compound & symmetry & case & method & remark & result \\
\hline
Ru₃Ga & P6₃/mmc, #194 & (0001) slab, slab thickness = 8.7 Å & SevenNet-l3i5 (machine-learned potential) & - & surface energy 1.90 J/m2 \\
Hg3S2Se & Cm & - & DFT-LDA & - & theoretical band gap 0.00 eV \\
Ta₂WNb₃C₃N₃ & P31m, #157 & - & PET-OMat-S (machine-learned potential) & - & bulk modulus 314 GPa \\
ordered WSe₁.₅Te₀.₅ & P3̄m1, #164 & I_Se center (site 1 of 3), 1-in-18 replacement & GGA-PBE & doubtful: it includes the strain energy of another functional's geometry & substitution energy 2.01 eV \\